Computed values

Calculations on a Ga atom (bonded to 4 O; 3.65 Å from the defect) at an O vacancy (charge 0; the missing O was bonded to 1 In and 2 Ga; nearest metals Ga at 1.5 Å, Ga at 1.7 Å, In at 2.4 Å, In at 3.2 Å and Ga at 3.6 Å) in a-InGaZnO$_4$ (cooling rate 3 K/ps) with r2SCAN (remark: such values missed their lab check; a learned potential made the glass) yield a quadrupole coupling C_Q of ⁷¹Ga of 13.0 MHz and a field-gradient asymmetry η of 0.58.